Computed values

| formula | space group | system | method | remark | result |
|---|---|---|---|---|---|
| β-silicon nitride | - | substitutional Sb on the N site (Sb_N), on the N site with 3 Si neighbours at a mean 1.74 Å, net spin 1 μB at charge -1 and 0 μB at charge -2, in a metastable form at charge -2 | HISS | it has rearranged away from the named sites; one charge is never the lowest (negative U); such values missed their lab check | relaxation energy in charge state -1, from the equilibrium geometry of charge state -2 1.75 eV; Huang–Rhys factor S for relaxation in charge state -1 from the geometry of charge state -2 31; effective harmonic phonon energy of the q = -1 potential energy curve in the -1/-2 configuration coordinate diagram 53 meV; relaxation energy in charge state -2, from the equilibrium geometry of charge state -1 1.53 eV; Huang–Rhys factor S for relaxation in charge state -2 from the geometry of charge state -1 23; effective harmonic phonon energy of the q = -2 potential energy curve in the -1/-2 configuration coordinate diagram 61 meV |
| monoclinic HfO2 | P21/c | Ag on Hf's site, net spin 0 μB at charge -1 and 1 μB at charge -2 | DD-r²SCAN | such values missed their lab check | relaxation energy in charge state -1, from the equilibrium geometry of charge state -2 1.20 eV; Huang–Rhys factor S for relaxation in charge state -1 from the geometry of charge state -2 36; effective harmonic phonon energy of the q = -1 potential energy curve in the -1/-2 configuration coordinate diagram 28 meV; relaxation energy in charge state -2, from the equilibrium geometry of charge state -1 1.29 eV; Huang–Rhys factor S for relaxation in charge state -2 from the geometry of charge state -1 43; effective harmonic phonon energy of the q = -2 potential energy curve in the -1/-2 configuration coordinate diagram 26 meV |
| sapphire (aluminium oxide) | - | substitutional P on the Al site (P_Al), net spin 0 μB at charge 0 and 1 μB at charge -1 | HSE06 | from an extrapolated curve; such values missed their lab check | relaxation energy in charge state -1, from the equilibrium geometry of charge state 0 3.65 eV; Huang–Rhys factor S for relaxation in charge state -1 from the geometry of charge state 0 74 |
| GaN (gallium(III) nitride) | - | substitutional Re on the Ga site (Re_Ga), net spin 0 μB at charge +4 and 1 μB at charge +3 | DD-r²SCAN | an unsure charge correction; such values missed their lab check | relaxation energy in charge state +4, from the equilibrium geometry of charge state +3 0.61 eV; Huang–Rhys factor S for relaxation in charge state +4 from the geometry of charge state +3 12; effective harmonic phonon energy of the q = +4 potential energy curve in the +4/+3 configuration coordinate diagram 45 meV; relaxation energy in charge state +3, from the equilibrium geometry of charge state +4 0.64 eV; Huang–Rhys factor S for relaxation in charge state +3 from the geometry of charge state +4 12; effective harmonic phonon energy of the q = +3 potential energy curve in the +4/+3 configuration coordinate diagram 46 meV |
| Si (silicon) | - | Pd on a lattice site (Pd_Si), net spin 0 μB at charge 0 and 1 μB at charge -1 | HSE06 | the spin is unsure; such values missed their lab check | relaxation energy in charge state 0, from the equilibrium geometry of charge state -1 0.15 eV; Huang–Rhys factor S for relaxation in charge state 0 from the geometry of charge state -1 8.9; effective harmonic phonon energy of the q = 0 potential energy curve in the 0/-1 configuration coordinate diagram 17 meV; relaxation energy in charge state -1, from the equilibrium geometry of charge state 0 0.15 eV; Huang–Rhys factor S for relaxation in charge state -1 from the geometry of charge state 0 13; effective harmonic phonon energy of the q = -1 potential energy curve in the 0/-1 configuration coordinate diagram 12 meV |
| InGaZnO4 (IGZO) | P2/m, no. 10 | Sn-vacancy pair (Sn_Ga–Va_O), with its cations ordered, on the O site with 1 Ga + 3 In neighbours at a mean 2.15 Å, net spin 0 μB at charge +3 and 1 μB at charge +2, in a metastable form at charge +2 | HISS | one charge is never the lowest (negative U); the pair isn't bound at some charges; such values missed their lab check | relaxation energy in charge state +3, from the equilibrium geometry of charge state +2 1.69 eV; Huang–Rhys factor S for relaxation in charge state +3 from the geometry of charge state +2 93; effective harmonic phonon energy of the q = +3 potential energy curve in the +3/+2 configuration coordinate diagram 16 meV; effective harmonic phonon energy of the q = +2 potential energy curve in the +3/+2 configuration coordinate diagram 20 meV; emission FWHM at 0 K for hole capture in charge state +2 0.46 eV |
| 4H-silicon carbide | - | B-vacancy pair (B_Si–Va_Si), on the hexagonal site of Si and the hexagonal site of Si, net spin 1 μB at charge 0 and 0 μB at charge -1 | DD-r²SCAN | the same atoms are lower as another defect; may be a broken-symmetry spin state; the spin is unsure; such values missed their lab check | relaxation energy in charge state 0, from the equilibrium geometry of charge state -1 0.45 eV; Huang–Rhys factor S for relaxation in charge state 0 from the geometry of charge state -1 9.9; effective harmonic phonon energy of the q = 0 potential energy curve in the 0/-1 configuration coordinate diagram 39 meV; relaxation energy in charge state -1, from the equilibrium geometry of charge state 0 0.68 eV; Huang–Rhys factor S for relaxation in charge state -1 from the geometry of charge state 0 11; effective harmonic phonon energy of the q = -1 potential energy curve in the 0/-1 configuration coordinate diagram 59 meV |
| monoclinic zirconium oxide | - | substitutional Os on the Zr site (Os_Zr), net spin 1 μB at charge +3 and 2 μB at charge +2 | DD-r²SCAN | such values missed their lab check | relaxation energy in charge state +3, from the equilibrium geometry of charge state +2 0.84 eV; Huang–Rhys factor S for relaxation in charge state +3 from the geometry of charge state +2 18; effective harmonic phonon energy of the q = +3 potential energy curve in the +3/+2 configuration coordinate diagram 37 meV; relaxation energy in charge state +2, from the equilibrium geometry of charge state +3 0.92 eV; Huang–Rhys factor S for relaxation in charge state +2 from the geometry of charge state +3 21; effective harmonic phonon energy of the q = +2 potential energy curve in the +3/+2 configuration coordinate diagram 38 meV |
| quartz (silicon dioxide) | P3221, no. 154 | interstitial Ag (Ag_i), net spin 1 μB at charge 0 and 0 μB at charge -1, in a metastable form at charge -1 | r2SCAN | one charge is never the lowest (negative U); such values missed their lab check | relaxation energy in charge state 0, from the equilibrium geometry of charge state -1 1.28 eV; Huang–Rhys factor S for relaxation in charge state 0 from the geometry of charge state -1 32; effective harmonic phonon energy of the q = 0 potential energy curve in the 0/-1 configuration coordinate diagram 32 meV; relaxation energy in charge state -1, from the equilibrium geometry of charge state 0 1.27 eV; Huang–Rhys factor S for relaxation in charge state -1 from the geometry of charge state 0 29; effective harmonic phonon energy of the q = -1 potential energy curve in the 0/-1 configuration coordinate diagram 36 meV |